Computed values

* Ba4Bi2O [I4/mmm]: PBEsol bulk modulus 36 GPa
* Cd4Mg2SeS5 [P3m1]: MACE-MPA-0+D3(BJ) (machine-learned potential) bulk modulus 56 GPa